Simulation summary

copper selenophosphate (010) (Pmn2<sub>1</sub>)/Ho<sub>2</sub>O<sub>2</sub>Se(0001) (P-3m1) was studied in r2SCAN+rVV10 with HSE06 band edges (remark: 4f levels left out), where its valence band offset E<sub>v</sub>(film) − E<sub>v</sub>(substrate) equals 0.356 eV and its conduction band offset E<sub>c</sub>(film) − E<sub>c</sub>(substrate) equals -1.53 eV.